Computed values

In₂BiSbS₄ (P2/m, #10); DFT (r2SCAN); heat of formation -0.36 eV/atom